Task: estimate the DFT (r2SCAN) result for H_i in a-InGaZnO4 (quench rate 270 K/ps) (number of atoms: 168, sample index: 2) (remark: a learned potential made the glass; the activation energy is too high, to judge by measurements).
Answer: activation energy for long-range migration out of the deepest trap site, charge +1 1.55 eV